DFT results

Within r2SCAN+rVV10, the ligand transfer O* + TiF4 → O-TiF3* + F*, which hands F to a top In atom (originally bonded to 5 O) on bare bixbyite-type In₂O₃(111) (1.78 nm² cell) is found to have an interatomic F-In distance in the activated complex (bond made by the reaction) of 3.31 angstrom, an interatomic Ti-O distance in the activated complex (bond made by the reaction) of 1.80 angstrom, an interatomic Ti-F distance in the activated complex (bond cleaved by the reaction) of 2.72 angstrom and a lower bound on the magnitude of the transition-state imaginary frequency of 120 cm-1.